HSE gives C_i defect near the interface of nitrided SiO2 on the (11-20) face of 4H-SiC (0.9 Å into a-SiO2 from interface 2, q = +2: 1 N neighbours, q = -2: 1 H + 1 O + 2 Si neighbours) (remark: one site in one model) a net spin polarization N↑ − N↓ in charge state +1 of 1 Bohr magnetons, a C–O bond length, the shortest bond of the C atom, in charge state +1 of 1.172 Å, an IAO charge on the carbon atom (q = +1) of -0.03 e and a Hirshfeld spin moment of the O atom carrying the most spin, charge state +1 of 0.38 Bohr magnetons.